formula; space group; case; functional; remark; result
(010)-oriented ordered W₀.₅Mo₀.₅Ge₀.₅Si₁.₅ surface; Amm2; 4.6 Å slab; PBEsol; -; workfunction 4.45 eV
ordered Cd₀.₇₅Hg₀.₂₅S; P4̄3m; -; PBEsol; -; θ_D from elastic constants 201.0 K
andalusite (Al₂SiO₅); -; zinc dopant on an aluminum site (6-fold site), 1 out of 8; PBEsol; -; "lattice constant a 7.843 Å; cell parameter along the b axis 7.964 Å; c-axis length 5.610 Å; average bond length at the dopant site (6 nearest neighbors) 2.055 Å; ΔV/V (per-atom volumes) 1.636 %"
D03 TaW₃; -; -; PBEsol; -; density of states within about 0.4 eV of the Fermi energy 0.395 states/eV per atom
ZnCd₅O₆; P31m; -; SevenNet-l3i5 (machine-learned potential); -; ΔE_f -1.08 eV per atom
(010)-oriented CdAs surface; Pbca; 7.8 Å slab; r²SCAN; doubtful: it includes the strain energy of another functional's geometry; surface energy γ 0.57 J/m^2
Sn3PbS4; Pm-3m; -; LDA; -; "isotropic shear modulus μ (Hill approximation) 34.15 GPa; Hill Young's modulus E_H 87.66 GPa; polycrystalline Poisson's ratio ν (Hill average) 0.283; polycrystalline longitudinal sound velocity 4.308 km s⁻¹; polycrystalline transverse sound velocity 2.369 km s⁻¹; θ_D from elastic constants 274.1 K"
ordered Ba₀.₅Sr₀.₅TiO₃; Cm; nitrogen dopant on an oxygen site (site 4 of 4), 8.33% N-doped; PBE; -; "lattice constant a 5.699 Å; cell parameter along the b axis 5.672 Å; c-axis length 7.987 Å; mean shortest interatomic distance from the doping site 2.052 Å; ΔV/V (per-atom volumes) 0.617 %"
ordered LiMgAs₀.₂₅P₀.₇₅; P4̄3m; -; MACE-MPA-0 (machine-learned potential); -; ΔE_f -0.76 eV per atom
InAlO₃; Cm; -; MACE-MPA-0 (machine-learned potential); -; ΔE_f -2.30 eV per atom
NbWS₂Se₂; P6̄m2; neutral tungsten-on-niobium antisite, 24 atoms per supercell; PBE+D3(BJ); -; "average outward displacement of the defect's nearest neighbors -0.036 Å; largest host-atom relaxation distance 0.066 Å"
(112̄0)-oriented AuAg surface; R3̄m; 8.8 Å slab; PBEsol; doubtful; density of states within about 0.2 eV of the Fermi energy 0.250 states/eV per atom
ordered Sn₀.₅Ge₀.₅S₀.₅Te₀.₅; R3m; -; HSE06@PBE; -; computed minimum vertical band gap 0.272 eV
(001)-oriented ordered Si₀.₅Sn₀.₅ surface; Pmma; H-capped slab of thickness 18.1 Å; PBEsol; -; computed bandgap energy 0.00 eV
ordered W₀.₂₅Mo₀.₇₅S₀.₂₅Se₁.₇₅; Cm; two-dimensional structure, 1 monolayer; PBE; -; computed bandgap energy 1.50 eV
ordered TaWS₂.₅Se₁.₅; Cm; neutral sulfur-on-selenium antisite (site 1 of 3), 24 atoms per supercell; optB88-vdW; -; density of states within about 0.4 eV of the Fermi energy 0.434 states/eV per atom